{"compound": "amorphous As24Sb24Te29Se23", "method": "r2SCAN with HSE06's shift", "remark": "a learned potential made the glass", "refractive index at 1550 nm": 4.106}
{"compound": "a-Fe–Ta–B (64 at.% Fe, 10 at.% Ta and 26 at.% B)", "method": "r²SCAN", "remark": "a learned potential made the glass", "ρ [g cm⁻³]": 8.790, "mean coordination number ⟨r⟩": 11.9, "average bond length [angstrom]": 2.479, "per-atom formation energy [eV atom⁻¹]": -0.0111}
{"compound": "melt-quenched amorphous InGaHfOx (In:Ga:Hf = 54:37:9)", "method": "r2SCAN with HSE06's shift", "remark": "a learned potential made the glass", "refractive index at 633 nm": 2.039}
{"compound": "melt-quenched amorphous ZnSnAlOx (Zn:Sn:Al = 56:33:11)", "method": "r2SCAN+rVV10", "remark": "a learned potential made the glass", "ρ [g cm⁻³]": 5.766, "Young's modulus [GPa]": 118, "cation coordination number (mean)": 4.87, "average bond length [angstrom]": 2.003, "per-atom formation energy [eV atom⁻¹]": -1.84}
{"compound": "melt-quenched amorphous lanthanum silicon oxide (Si/(La+Si) = 0.2)", "method": "r2SCAN with HSE06's shift", "remark": "a learned potential made the glass", "calculated Tauc band gap [eV]": 5.27, "refractive index at 633 nm": 1.993}
{"compound": "amorphous B35Si28H27N10 at 2.365 g/cm³", "method": "r2SCAN with HSE06's shift", "remark": "a learned potential made the glass; this method failed a lab check: refractive index", "refractive index at 633 nm": 3.163}
{"compound": "melt-quenched amorphous InSnSiOx (In:Sn:Si = 41:39:20)", "method": "r2SCAN+rVV10", "remark": "a learned potential made the glass", "ρ [g cm⁻³]": 5.869, "Young's modulus [GPa]": 109, "cation coordination number (mean)": 5.43, "average bond length [angstrom]": 2.040, "per-atom formation energy [eV atom⁻¹]": -2.01}
{"compound": "melt-quenched amorphous Ge–Si–Te (33 at.% Ge, 34 at.% Si and 33 at.% Te)", "method": "r2SCAN with HSE06's shift", "remark": "a learned potential made the glass; this method failed a lab check: Tauc gap, between like materials", "calculated Tauc band gap [eV]": 0.655}
{"compound": "melt-quenched amorphous In-Zn-Sn-O (cation ratio In:Zn:Sn = 55:24:21)", "method": "r²SCAN", "remark": "a learned potential made the glass", "low-frequency dielectric constant": 16.9}
{"compound": "amorphous Hf30Si30Ta24Nb16 oxide", "method": "r2SCAN+rVV10", "remark": "a learned potential made the glass", "ρ [g cm⁻³]": 5.819, "Young's modulus [GPa]": 89.2, "cation coordination number (mean)": 5.26, "average bond length [angstrom]": 1.929, "per-atom formation energy [eV atom⁻¹]": -3.15}
{"compound": "melt-quenched amorphous Sb–Te–S (33 at.% Sb, 31 at.% Te and 36 at.% S)", "method": "r2SCAN+rVV10", "remark": "a learned potential made the glass", "ρ [g cm⁻³]": 4.902, "Young's modulus [GPa]": 20.7, "average bond length [angstrom]": 2.652, "per-atom formation energy [eV atom⁻¹]": -0.0964}
{"compound": "melt-quenched amorphous HfTiNbGeOx (Hf:Ti:Nb:Ge = 58:29:8:5)", "method": "r2SCAN+rVV10", "remark": "a learned potential made the glass", "ρ [g cm⁻³]": 7.316, "Young's modulus [GPa]": 140, "cation coordination number (mean)": 6.19, "average bond length [angstrom]": 2.049, "per-atom formation energy [eV atom⁻¹]": -3.43}